NbSCl3 (space group Cm) | r2SCAN+D4 | enthalpy of formation: -1.37 eV atom⁻¹
MgS<sub>4</sub>Si (space group C2/m, no. 12) | r2SCAN+rVV10 | calculated minimum direct band gap: 2.53 eV